Computed values

Calculations on the barium rhodium hydride Ba2RhH6 [#139] with r2SCAN meta-GGA yield a density of 5.34 g/cm³, an energy above competing phases of 96 meV/atom, a cohesive energy of 3.17 eV/atom and a states at Fermi level of 0.09 per eV per atom.
Calculations on half-Heusler SnIrTa with r2SCAN meta-GGA yield a density of 13.75 g/cm³, an energy above competing phases of -182 meV/atom and a cohesive energy of 6.73 eV/atom.